Computed values

With r2SCAN, we obtain for an In atom (with a share of the trapped electrons; neighbours O at 2.13, 2.15, 2.16 and 2.18 Å; nearest metal Ga at 2.55 Å; 2.09 Å from the defect) at an O vacancy (charge 0; the missing O was bonded to 2 In and 1 Ga; nearest metals Ga at 1.4 Å, In at 2.1 Å, In at 2.5 Å, Ga at 2.9 Å and Ga at 3.3 Å) in amorphous In-Ga oxide (In:Ga = 1:2) (remark: a learned potential made the glass) a gain of s electrons in the atom's sphere (relative to the same atom without the defect) of 0.13.
With r2SCAN with HSE06 band edges, we obtain for a Pt-on-Zr substitution (PtZr) in ordered Hf0.5Zr0.5O2 (Cmmm) (Δμ_i = 0 for all elements, relative to the elemental phases) (remark: not checked against measurements) a formation energy with Fermi level in mid gap of 9.68 eV and a most stable charge with Fermi level in mid gap of 0.00 e.
With rev-vdW-DF2 on r2SCAN+rVV10 geometries, we obtain for one H2 molecule in amorphous Ta3N5 (at one cell's lowest site, centred 2.48 Å from the nearest atom of the undisturbed glass, closest contact H to N 2.41 Å) (remark: not checked against measurements; a learned potential made the glass; for the intact gas, which may also react with the glass) a solution energy (from the free gas, negative if bound) of 0.22 eV.
With HISS, we obtain for dangling bond on a silicon atom with two Si and one O nearest neighbors, in the vicinity of the HfO2/Si(001) interface (0.4 Å into the Si from interface 1, the upper (001) face of Si against HfO2, total charge +1, reaction: Si-H → bare Si + H in a nearby bond) (remark: one path at one site in one model; the same calculation in HSE06 missed its lab check) an energy of the transition state relative to the neutral passivated site alone and a hole at the valence edge of Si of 2.48 eV and an energy of the final state relative to the neutral passivated site alone and a hole at the valence edge of Si of 1.44 eV.